Calculations on the second transition state (TS2) in the mechanism by which H3PO4 cleaves the Si–O bond of Si(OSiH3)2Cl-OSiH3 (a cluster representing SiO2) in water (3 further explicit waters, etchant at 1 mol/L, associative path; at this point: Si-O breaks and H transfer) with ωB97M-V/SMD//B3LYP-D4 yield a Wiberg bond order between the central Si and the leaving O of 0.43, an IAO charge on the central Si atom of 1.76 e and a net atomic charge of the leaving O from IAO population analysis of -0.90 e.
Calculations on the gas-phase dissociation SeH(SiH3) → Se(SiH3) + H with CCSD(T)//ωB97X-D3(BJ) (remark: not checked against measurements) yield a bond dissociation energy (BDE) at 0 K of 3.27 eV.
With r²SCAN+rVV10, we obtain for Pd 4-mer on Si(111) with a complete CH3 termination of one CH3 on every top Si atom (lowest form found, unreacted with the surface) (remark: this method missed its lab check; may include a change of the surface itself; an atom lies within the surface; includes the cost of raising sunken adatoms to the surface; a much lower form may have been missed; rests on an intact structure that is metastable against reacting with the surface) a binding energy per atom relative to isolated adatoms (positive = bound) of -1.34 eV and a detachment energy of one atom to an isolated adatom of -0.69 eV.
With ωB97X-D3(BJ), we obtain for gaseous TiFCl⁻ (doublet, anion of: chlorofluorotitanium) (remark: a ground state's spin is unsure) a harmonic wavenumber of normal mode 1 of 4 in order of increasing frequency of 32 cm-1, a harmonic wavenumber of normal mode 2 of 4 in order of increasing frequency of 43 cm-1, a harmonic wavenumber of normal mode 3 of 4 in order of increasing frequency of 322 cm-1 and a harmonic wavenumber of normal mode 4 of 4 in order of increasing frequency of 594 cm-1.
Calculations on the reaction cyclo[CCCH2CH2CCCH2CH2]* → cyclo[CCCH2CH2CCCH2CH]* + H* on Ir(211) with optB88-vdW//rev-vdW-DF2 (remark: not checked against measurements) yield a surface reaction energy ΔE, each adsorbate in its own cell of -0.40 eV.
Calculations on monoclinic (P21/c) Hf0.5Zr0.5O2 with Al on 3.12% of the cation sites and F on 1.56% of the anion sites (stress-free, one quasi-random Zr16Hf15AlO63F cell) with r²SCAN+rVV10 yield a mean strain-clamped static permittivity, electronic plus ionic of 18.2, a lowest principal static dielectric constant at constant strain of 15.0, an intermediate principal low-frequency dielectric constant at constant strain, ionic plus electronic of 19.3 and a largest principal static dielectric constant at fixed strain of 20.4.
With HISS, we obtain for interstitial N2 in a-InGaZnO with In:Ga:Zn = 1:3:2 (at a site beside a void where it rests at charge 0 as an N2 molecule, with N bonded to no metal, and N bonded to no metal, Fermi level at the conduction band minimum, against N2 gas) (remark: a learned potential made the glass; not checked against measurements; without dispersion; one site in one model) a formation energy in charge state 0 of 1.03 eV.
Calculations on the band of the scissor of CH2 bonded to two C (mixed with the antisymmetric deformation of CH3 bonded to O; antisymmetric deformation of CH3 bonded to C; 2 modes per cell) at the reacting site after the step O-H* + Si(nPr)(OMe)3 → O-Si(nPr)(OMe)2* + MeOH on SiO2(101) (α-cristobalite, 4.9 single silanols/nm²) (1.6 nm² cell) with r²SCAN+rVV10 (remark: not checked against measurements; the product may have lower forms) yield an IIR per cell (E ⊥ surface) of 2.2 km/mol.
With HSE06, we obtain for a peroxide center from intrinsic hole trapping (q = +2) in amorphous indium-gallium-zinc oxide with a metal atom ratio of 2:1:2 (on atoms within a few Å of an O site at the top of the valence band, originally bonded to In at 2.02 Å, In at 2.08 Å, Zn at 2.14 Å) (remark: a learned potential made the glass; not checked against measurements, and a related check on crystals missed; a single hole may be bound too weakly; one site in one model; includes a lasting rearrangement of the glass) an effective electron correlation energy (U) of -0.85 eV.
With HSE06-D3(BJ)//r²SCAN+rVV10, we obtain for the reaction O-H* + O-ZrCl3* → (O)2ZrCl2* + HCl (later ligand exchange; following O-H* + ZrCl4 → O-ZrCl3* + HCl; the grafted Zr is bonded to one O and two OH of the surface) on hydroxylated α-Al2O3(0001), with 15.3 bridging OH per nm² (1.37 nm² cell) (remark: not checked against measurements; other bonds change too) a ΔE_rxn (separated products) of 2.02 eV, a pre-desorption reaction energy (to adsorbed products) of 1.21 eV and a ΔE_des of the gaseous product of 0.81 eV.
Calculations on an O atom (bonded to 3 In and 1 Zn; 3.88 Å from the defect) at interstitial H (charge +1; as a hydroxyl; nearest metals Ga at 2.4 Å, In at 2.6 Å, Zn at 3.2 Å, Zn at 3.4 Å and Ga at 3.8 Å) in amorphous InGaZnO4 of low density (5.24 g/cm³) with r2SCAN (remark: not checked against measurements; a learned potential made the glass; the structure isn't a minimum in HSE06; without the cell's charged background, about 0.2 eV higher per unit of positive charge; with the core hole its sign may differ) yield an O 1s BE shift (initial state only) vs. mean O BE of the defect-free film of 0.30 eV and an O 1s binding energy shift without final-state effects, relative to the same atom in the absence of the defect of 0.36 eV.
With r2SCAN, we obtain for an extra Mo atom in organosilicate glass (SiCOH) with one methyl group to three Si (charge +1, mean over cells' lowest sites) (remark: the glass is a bond-switching model) a net Bader charge of Mo of 0.88 e and a total magnetization of 5 Bohr magnetons.
Calculations on gaseous AlBrCl2 (10 Pa in 100 Pa of N2) with unimolecular rate theory on CCSD(T)//PBE0-D3(BJ) (remark: the same calculation in ωB97M-V missed its lab check on main-group rates) yield a log10 of an upper bound on the summed rates of all one-step unimolecular decomposition channels in s⁻¹ at 100 °C of -43.5, a log10 of an upper bound on the summed rates of all one-step unimolecular decomposition channels in s⁻¹ at 200 °C of -31.6, a log10 of an upper bound on the summed rates of all one-step unimolecular decomposition channels in s⁻¹ at 300 °C of -24.0 and a log10 of an upper bound on the summed rates of all one-step unimolecular decomposition channels in s⁻¹ at 400 °C of -18.6.
Calculations on a pair of neutral Mn and Fe atoms in vacuum (lowest electronic state found, head-on collision, by centre-of-mass energy) with scalar-relativistic MP2 (remark: not checked against measurements; less sure, as one determinant describes the pair poorly; far from CCSD(T), as second order isn't enough) yield an internuclear separation at closest approach for E = 3 eV of 1.302 Å.
Calculations on a substitutional nitrogen impurity (N_O) in an amorphous oxide of In and Zn in the atomic ratio 5:1 (at an O site originally bonded to Zn at 1.97 Å, Zn at 2.01 Å, In at 2.16 Å, In at 2.18 Å) with r2SCAN (remark: a learned potential made the glass; not checked against measurements, and a related check on crystals missed; a single hole may be bound too weakly; one site in one model) yield an Ec − ε(0/-) of 0.14 eV and an ε(0/-) − Ev of 0.60 eV.
With r²SCAN+rVV10, we obtain for the etch step CCl4(g) → CCl2 (near the surface, with no covalent bond to it) + Cl (on 1 Ge) + Cl (on 1 Si) (CCl4 breaking its C-Cl bond) on bare Si0.5Ge0.5(100), with buckled dimers (p(2×2)) (1.22 nm² cell) (remark: not checked against measurements; one random arrangement of the alloy) an initial-state adsorption energy Ead (negative for binding) of -0.49 eV and a product energy relative to the separated reactants of -1.78 eV.
Calculations on gaseous WOBr2 with ωB97M-V//PBE0-D3(BJ) (remark: a ground state's spin is unsure) yield an energy of the broken-symmetry singlet relative to the triplet of 9.1 kJ/mol.
Calculations on the gas-phase dissociative electron attachment e⁻ + ZnEt(OtBu) → Zn(OtBu) + C2H5⁻ with ωB97M-V//ωB97X-D3(BJ) (remark: not checked against measurements) yield a thermochemical threshold at 0 K of 3.23 eV.
Calculations on LaRe2Si2 [Imma] (r2SCAN structure, axes a < b < c) with r²SCAN + Boltzmann transport with a constant mean free path (remark: not checked against measurements) yield a transverse ordinary magnetoresistance Δρ/ρ0 (three-axis mean, B × mean free path = 100 T·nm) of 1.8 %, a transverse ordinary magnetoresistance Δρ/ρ0 (three-axis mean, B × mean free path = 1000 T·nm) of 59 %, a relative resistivity change from orbital motion in a longitudinal magnetic field, averaged over three axes at Bℓ = 100 T nm of 0.82 % and a relative resistivity change from orbital motion in a longitudinal magnetic field, averaged over three axes at Bℓ = 1000 T nm of 18 %.
Calculations on the Ti(OH)3-OSi(OH)3 + HF2⁻ reaction in water (Ti–O bond breaking, Ti silicate cluster model) (3 further explicit waters, etchant at 1 mol/L, a path on which the metal first binds the new group) with B3LYP-D4/C-PCM (remark: this method missed its lab check; the metal has fewer neighbors than in many solids, so may react far more easily than its film; the metal may hold too few waters; ωB97M-V's barriers on metals are below measured ones; forms with a further bridge, which can be much lower, were left out) yield a Gibbs free energy rise ΔG (25 °C, between the two barrier-defining points of ωB97M-V) of 47.1 kJ mol⁻¹.
Calculations on amorphous Ga2O3 with r2SCAN (remark: a learned potential made the glass; not checked against measurements) yield a mean m*e (electron effective mass) of 0.284 m_0.
Calculations on Fe_i in monoclinic hafnium oxide (charge +2, spin 2, about Ci symmetry, nucleus: Hf with 7 O at 2.04 to 2.24 Å and 1 Fe at 2.54 Å, 2.54 Å from the atom with the most spin, mean of 2 alike) with HSE06 (remark: hardly checked against measurements for such a metal; the isotropic part lacks core polarization) yield a ¹⁷⁷Hf A-tensor eigenvalue of smallest magnitude of -3.78 MHz, a hafnium-177 hyperfine interaction tensor eigenvalue with the middle absolute value of -3.87 MHz and a ¹⁷⁷Hf principal hyperfine coupling constant (largest in magnitude) of -4.53 MHz.
Calculations on a C atom (bonded to 3 C and Sn) of gaseous (tert-butyl)tris(dimethylamido)tin (Sn(tBu)(NMe2)3) (isolated molecule) with r²SCAN+rVV10 yield a smallest bond length d(C–C) of 1.52 Å, a d_max(C–C) of 1.53 Å and a C-Sn bond distance of 2.19 Å.
Calculations on the dissociation of [SrCl(H2O)7]⁺ into [SrCl(OH)(H2O)5], H2O and H⁺ in water with LC-ωPBE-D3(BJ)/SMD//B3LYP-D4 with no outer waters and a literature proton hydration energy (remark: the same calculation in ωB97M-V/SMD missed its lab check; the method's mean absolute error on like measurements is 4.1 log units) yield a dissociation constant (pKa, 25 °C) of 17.5.
Calculations on polar orthorhombic ZrO2 (space group 29) with cation-site Ba at 3.12% and compensating O vacancies on 1.56% of the O sublattice (stress-free, one quasi-random Zr31BaO63 cell, uniform polarization reversal through the tetragonal structure) with HSE06 on r²SCAN+rVV10 geometries (remark: not checked against measurements; the reversed state isn't stable) yield an energy barrier to the tetragonal phase of 33.3 meV per formula unit.
Calculations on an MFM capacitor at V = 0 (film: Pca21 Hf0.5Zr0.5O2 (001), both electrodes: W (110)) (8 cation planes thick, ordered alloy, bcc W strained to fit the film, abrupt single-domain model, polarization counted from cubic fluorite, with 1/2 O added for each outermost cation at its top interface, polarized away from the top interface) with r²SCAN+rVV10 (remark: not checked against measurements) yield an out-of-plane electric field Ez inside the film (negative if antiparallel to P) of 1.1 MV/cm.
With r²SCAN+rVV10//rev-vdW-DF2, we obtain for OH* → H* + O* on O-precovered Rh(211) (7.5 O atoms/nm²) (1.07 nm² cell) (remark: the same calculation in rev-vdW-DF2 missed its lab check on clean surfaces' barriers; the slab's lower magnetic state isn't used) an activation energy (Ea) relative to the adsorbed reactant state of 1.36 eV, a reverse activation barrier from the separately adsorbed products of 0.47 eV and a transition-state energy relative to that on the clean surface, both referenced to the gas phase of 0.86 eV.
With rev-vdW-DF2, we obtain for CH3C(CH)NCCH2 adsorbed on Si-terminated CoSi2(111) a closest C(ads)–Si(surf) contact of 1.92 Å, a closest C(ads)–Co(surf) contact of 2.01 Å, a closest N(ads)–Si(surf) contact of 1.87 Å, a d_max(C-C) within the adsorbate of 1.50 Å and a longest C–N bond in the adsorbed species of 1.44 Å.
With PBE0-D3(BJ)/SMD//B3LYP-D4, we obtain for the aqueous cleavage of the Si-O bond of SiF3-OSiH3 (a cluster model of SiO2) by water (helped by NH3) (3 further explicit waters, etchant at 1 mol/L, associative path) (remark: this method missed its lab check) a ΔG_IM4 relative to the sum of the isolated reactants (adduct, T = 25 °C) of 11.1 kJ mol⁻¹ and a ΔG(separated reactants → product complex) at 25 °C of -30.2 kJ mol⁻¹.
Calculations on the band of the rock of CH3 bonded to C (mixed with the C-C stretch of CH2 bonded to C and Si; skeletal bend at Si bonded to C, two Cl and N; the higher in wavenumber of 2 such; one mode per cell) at the reacting site after the step N-H* + Si(nPr)Cl3 → N-Si(nPr)Cl2* + HCl on β-Si3N4(0001) with 6.0 NH2 and 6.0 NH per nm² (1.5 nm² cell) with PBEsol (remark: not checked against measurements; the product may have lower forms) yield an IIR per cell (E ⊥ surface) of 0.2 km/mol.
Calculations on non-polar orthorhombic (Pbcn) HfO2 with Al on 18.8% of the cation sites and compensating vacancies on 4.69% of the O sites (stress-free, one quasi-random Hf26Al6O61 cell) with r2SCAN (remark: not checked against measurements) yield a minimum pseudocubic lattice parameter of 4.843 Å, an intermediate axis length of the pseudocubic unit cell of 5.147 Å and a maximum pseudocubic lattice parameter of 5.647 Å.
Calculations on the dissociative (e,2e) reaction of gas-phase SiH3(OCH2CF3) leading to neutral SiH2(OCH2CF3) and the H⁺ ion with B2GP-PLYP-D3(BJ)//ωB97X-D3(BJ) (remark: not checked against measurements) yield a thermochemical threshold at 0 K of 17.43 eV.